Calculated properties

SnGeSe4 in P2/m; DFT-LDA; density of states within about 0.2 eV of the Fermi level 0.213 states/eV per atom
Zn5SSe2Te2 in Cm; GLLB-SC; electron effective mass 0.11 electron masses
IrSbS in Pmn21, (100) surface, 3.8 Å film; HSE06 hybrid DFT; ionization energy 5.10 eV
Fe3CoNi8 in Pmmm; EAM (force field); bulk modulus 160 GPa
NiPtMn2 in I4/mmm; GGA-PBE (remark: not the ground state; doubtful); energy of mixing from NiMn and PtMn in the P4/mmm structure 4.914 meV/atom
corundum-type indium oxide in R-3c, (0001) face, 7.3 Å film; HSE06 hybrid DFT; ionization energy 7.76 eV; vs measured: In2O3 (Ia-3): ionisation energy = 8.15 eV
YScN2 in C2/m, (010) face, 5.0 Å film; GGA-PBEsol; ionization energy 3.13 eV
Ti2MnB6 in R-3m; r2SCAN+rVV10; density of states within about 0.4 eV of the Fermi level 0.319 states/eV per atom; spin polarisation near the Fermi level 57.86 %; largest spin moment on one atom 2.917 μB
HfSSe in P2_1/m, atomically thin sheet, 3 layers; GLLB-SC; calculated smallest direct gap 1.667 eV
RuNiAgAl2 in I4mm, (110) face, 8.4 Å film; GGA-PBE; density of states within about 0.2 eV of the Fermi level 0.455 states/eV per atom
Ba2YCu3O8 in P4/mmm, La substituting for Ba (La_{Ba}), 1 in 4; GGA-PBE; density of states within about 0.4 eV of the Fermi level 0.389 states/eV per atom
Al3BN4 in Cmc2_1, neutral B monovacancy (V_{B}), 32-atom cell, from the pure elements; PET-OMat-S+D3(BJ) (machine-learned potential); formation energy 8.02 eV